DFT (r2SCAN) predicts that VNb2Ba3O9 [P63mc] has a shear modulus of 75 GPa and a Young's modulus of 190 GPa.
DFT (r2SCAN) gives TiCu2K2S4 [P42/mcm] a shear modulus of 20 GPa and a Young's modulus of 50 GPa.